First-principles data

| Formula | Symmetry | System | Method | Remark | Surface energy [J/m2] |
|---|---|---|---|---|---|
| RbSb2 | C2/m | (1 1 0) surface plane, d_slab = 8.0 Å | HISS | doubtful: it includes the strain energy of another functional's geometry | 0.35 |
| Ba2Pt4InSn | P-3m1 | (10-10) surface, 12.0 Å film | r²SCAN+SOC | - | 1.21 |
| SnPb3S2Se2 | P4/mmm | (1 1 0) surface plane, d_slab = 6.0 Å | r2SCAN | - | 0.12 |
| SrOs2O6 | P-31m | (11-20) surface, 10.6 Å film | r²SCAN+D3(BJ)-ATM | doubtful: the cells may differ in a second way, such as a distortion that only some of them made, so their differences needn't come from the stated change | 0.82 |